Calculated properties

Formula	Space group	System	Theory	Remark	Result
Al	Fm-3m	complex of substitutional Si_Al with off-centre F_Al, 108-site supercell, pair separation 3.23 Å, lattice-site separation 2.82 Å, 1 common host neighbor, F coordinated by 3 Al	r²SCAN	this method missed its lab check on indium's pairs in Cu and Ag; may include binding to the vacancy beside F	binding energy (positive for attraction) 0.112 eV
AlH(CH3)* → Al(CH3)* + H* on Al/Ir-terminated IrAl(110)	-	-	r2SCAN+rVV10//rev-vdW-DF2	this method puts whole depositions too far uphill; a bond is so stretched that an adsorbate may be little more than its pieces	reaction energy at infinite separation of the adsorbed species -0.05 eV
Sb_Ge in free-standing puckered monolayer GeSe	-	-	r2SCAN+rVV10	one charge is never the lowest in HSE06 (negative U); such values missed their lab check	(+/0) donor level above the valence band 0.80 eV; (+/0) donor level below the conduction band 0.81 eV; absolute (+1/0) transition level (vacuum level = 0) -4.19 eV; (0/−) acceptor level above the valence band 0.98 eV; (0/−) acceptor level below the conduction band 0.62 eV; absolute (0/-1) transition level (vacuum level = 0) -4.00 eV
surface reaction Al(CH3)2Cl2_ads → Al(CH3)Cl2_ads + CH3_ads at the Al/Ni-terminated (110) surface of NiAl	-	-	rev-vdW-DF2	this method puts whole depositions too far uphill	reaction energy at infinite separation of the adsorbed species -0.30 eV
amorphous In-Ga-Zn oxide (In:Ga:Zn = 4:1:1)	-	O atom (bonded to 2 In and 1 Ga; 2.82 Å from the defect) at interstitial H (charge -1; as a hydroxyl; nearest metals In at 2.4 Å, In at 2.4 Å, In at 2.5 Å, In at 2.9 Å and Ga at 3.0 Å)	HSE06 on r2SCAN geometries	such values missed their lab check; a learned potential made the glass; metals trap two of the electrons, and in HSE06 such forms are almost never as stable as charge +1; includes a lasting rearrangement of the glass	C_Q(¹⁷O) 5.65 MHz
Mg3Ir	P63/mmc	r2SCAN structure	LAK	-	a-axis ρ₀λ figure of merit in the constant-mean-free-path approximation 16.6 ×10⁻¹⁶ Ω m²; resistivity–mean free path product for transport along c, constant-λ approximation 13.4 ×10⁻¹⁶ Ω m²; resistivity-mean free path product ρλ in the constant-λ approximation (from the orientationally averaged conductivity) 15.4 ×10⁻¹⁶ Ω m²
CH3NC(CH3)NCH2* + O* → CH3NC(CH3)NCH* + OH* step on the (111) surface of Ir	-	-	rev-vdW-DF2	-	C–H distance in the transition state, breaking bond 1.38 Å; forming H-O bond distance at the TS 1.27 Å; magnitude of the TS imaginary frequency with the slab atoms held fixed 1539 cm^-1; Bader charge on the adsorbate in the transition state (net) -0.85 e; ZPE correction to Ea,fwd -0.16 eV
NaCl-type AlN with Y substituting 8.33% of the cations	-	relaxed lattice parameters and positions (zero stress), one Al44Y4N48 SQS, no configurational averaging	HSE06 on r2SCAN+rVV10 geometries	the same calculation in r2SCAN+rVV10 missed its lab check	total energy relative to the wurtzite structure 334.1 meV per formula unit
SiBrCH3 on Si-terminated TaSi2(10-12)	-	-	optB88-vdW//rev-vdW-DF2	the same calculation in rev-vdW-DF2 missed its lab check	energy of formation from CH4(g), SiH4(g), HBr(g) and H2(g) -1.26 eV
Pt(001)/P4mm-PbTiO3(001)/Pt(001) junction in short circuit	-	17 cation planes thick, ending in TiO2, fcc Pt strained to fit the film, abrupt single-domain model, with Zr in place of all the outermost cations at its top interface, polarized toward the top interface	r2SCAN+rVV10	the same calculation in HSE06 missed its lab check; a band edge is near the Fermi level in r2SCAN+rVV10, so carriers may spill into the film	electron Schottky barrier height with polarization pointing away from the interface 1.08 eV; φBn at the interface where P points from the film into the electrode 1.82 eV; hole barrier height for polarization directed away from the interface 0.99 eV; p-type SBH (polarization into the interface) 0.25 eV
InGaZnO4	P2/m	Si on Ga's site next to interstitial O, Ga and Zn ordered in rows, charge -1, on the O site with 2 Ga at 1.89 to 1.90 Å and 2 Zn at 1.99 to 2.34 Å, atom: Si with 5 O at 1.66 to 1.87 Å, part of the defect	r2SCAN ΔSCF	such values missed their lab check; the frozen core may make Si's shifts 10 to 20% too large	ΔEB(Si 2p) relative to Si_Ga (q = +1) -1.33 eV; initial-state contribution to the Si 2p core-level shift relative to substitutional Si on the Ga site in charge state +1 -1.23 eV; Si 2p XPS shift due to final-state effects (referenced to silicon substituting for gallium in the +1 charge state) -0.10 eV
MoPt2	Immm	J ⟂ [1-10] within the (111) surface plane, single crystal, Fuchs-Sondheimer-type diffuse surfaces with p = 0	PBEsol + a Boltzmann size-effect model	not checked against measurements; its bulk resistivity comes from a calculation that missed its lab check; the lattice has imaginary phonons at 295 K in one or more functionals	thin-film resistivity at 295 K and 5 nm thickness 40.8 μΩ cm; thin-film resistivity at 295 K and 10 nm thickness 32.5 μΩ cm; thin-film resistivity at 295 K and 20 nm thickness 28.1 μΩ cm
hydrogenated amorphous silicon carbonitride (SiCN:H) with 39% H (modelled as Si36N22C28H54)	-	reaction Si-CH3 + HBr → Si-Br + CH4 of one molecule with one Si-CH3 bond, at one 1.88 Å bond picked for a low transition state, with the attacked Si bonded to 1 N and 3 C, and the leaving C to 3 H and 1 Si at angles of 106°, 112° and 116° to the bond, before the molecule comes	r2SCAN+rVV10	the glass is a bond-switching model	net Bader charge of the silicon atom under attack 2.85 e; leaving C Bader charge -0.73 e
the gas-phase reaction Hf(NEtMe)4 + H2O → Hf(NEtMe)3(OH) + HNEtMe	-	-	ωB97M(2)//PBE0-D3(BJ)	not checked against measurements; the reactants first form a complex; the barrier from the reactants' complex may be much higher	single-step enthalpy barrier at 298 K from separated reactants -19.7 kJ/mol
Sc-substituted m-phase Hf0.25Zr0.75O2 (P21/c) with a Sc cation fraction of 6.25% and a compensating O-vacancy fraction of 1.56%	-	relaxed lattice parameters and positions (zero stress), one Zr23Hf7Sc2O63 SQS, no configurational averaging	r2SCAN+rVV10	-	effective coordination number around Sc 6.1; mean Sc bond length 2.129 Å; effective coordination number around Zr 6.6; mean Zr bond length 2.137 Å; effective coordination number around Hf 6.8; mean Hf bond length 2.129 Å
2-atom Cu cluster on bare Si0.5Ge0.5(100), with buckled dimers (p(2×2))	-	most stable configuration found, no reaction with the surface	rev-vdW-DF2	the same calculation in r2SCAN+rVV10 missed its lab check	binding energy per atom relative to isolated adatoms (positive = bound) 0.43 eV; adatom detachment energy (one atom, final state an isolated adatom) 0.87 eV; energy per atom relative to the bulk metal 0.70 eV; per-atom atomisation energy of the adsorbed cluster into gas-phase atoms, leaving the clean slab 2.90 eV
Ta	Im-3m	free-standing 0.7 nm thick (110) film, 3 atomic layers, with 6.5 Cl atoms/nm² adsorbed in an ordered layer on the top face, 300 K, current along [001]	PBEsol on rescaled r2SCAN geometries	not checked against measurements	ballistic conductance per unit width for a Fermi level shift of -0.2 eV 12.4 G₀/nm; ballistic conductance per unit width for a Fermi level shift of -0.1 eV 11.9 G₀/nm; ballistic conductance per unit width for a Fermi level shift of +0.1 eV 11.1 G₀/nm; ballistic conductance per unit width for a Fermi level shift of +0.2 eV 10.7 G₀/nm
GaAs	F-43m	PKA on the As sublattice, single 27.1 eV recoil event in a 144-atom cell at 0 K, 4-fold Ga coordination, launched ~3° from [110] and 33° from the vector to a bonded neighbour, initial line of flight passing 0.2 Å from the As atom 4.0 Å ahead	r2SCAN molecular dynamics	-	potential energy relative to the perfect crystal at 5.37 fs 1.25 eV; potential energy relative to the perfect crystal at 8.15 fs 2.98 eV; potential energy relative to the perfect crystal at 12.56 fs 6.61 eV; potential energy relative to the perfect crystal at 19.21 fs 7.49 eV; potential energy relative to the perfect crystal at 26.37 fs 6.06 eV; potential energy relative to the perfect crystal at 40.45 fs 11.44 eV
gas-phase abstraction Ru(dmpd)2 + H → Ru(CH3C(CH2)CHC(CH2)CH2)(dmpd) + H2	-	dmpd: 2,4-dimethylpentadienyl	r2SCAN-D4//ωB97X-D3(BJ)	the same calculation in ωB97M-V missed its lab check on activation energies	enthalpy barrier at 298 K with respect to the free reactants on the doublet potential energy surface 0.7 kJ/mol
reaction 3/2 NiSi2(s) + NiCl2(g) → 5/2 NiSi(s) + 1/2 SiCl4(g)	-	-	RPBE//rev-vdW-DF2	this method missed its lab check, putting depositions too far uphill	ΔEel for the reaction -3.24 eV; free energy change of the reaction at 200 °C, 1 bar of each gas -2.69 eV; free energy change of the reaction at 300 °C, 1 bar of each gas -2.58 eV; free energy change of the reaction at 400 °C, 1 bar of each gas -2.47 eV
electron ionization of gaseous Si2H5 with neutral loss of SiH2 to leave SiH3⁺ and 2 free electrons	-	-	CCSD(T)//ωB97X-D3(BJ)	not checked against measurements	thermochemical threshold Eth(0 K) 10.48 eV
In-Zn-O in the amorphous phase (In:Zn at. ratio 5:1)	-	In atom (bonded to 5 O and 1 H; to 5 O without the defect; 1.98 Å from the defect) at an O vacancy holding one H (charge +1; as H on metal; the missing O was bonded to 4 In; nearest metals In at 2.2 Å, In at 2.3 Å, In at 2.5 Å, In at 2.7 Å and Zn at 2.9 Å)	r²SCAN	not checked against measurements; a learned potential made the glass; without the cell's charged background, about 0.2 eV higher per unit of positive charge; with the core hole its sign may differ	In 1s BE shift (initial state only) vs. mean In BE of the defect-free film 0.51 eV; initial-state ΔBE(In 1s) vs. the same atom without the defect 0.49 eV
surface reaction CO2_ads → CO_ads + O_ads on Mo(110) with 10.7 × 10¹⁴ cm⁻² of preadsorbed O	-	surface cell area 1.12 nm²	RPBE//rev-vdW-DF2	the layer has a lower arrangement that the search missed; any barrier to entering the layer is left out	saddle-point energy with respect to the gaseous reactant 0.70 eV
reaction Ru(cyclo[CCHCHCHCH])(Cp)* → Ru(Cp)* + cyclo[CCHCHCHCH]* on Ru/Si-terminated CsCl-type RuSi(110)	-	-	optB88-vdW//rev-vdW-DF2	this method puts whole depositions too far uphill	reaction energy at infinite separation of the adsorbed species 0.37 eV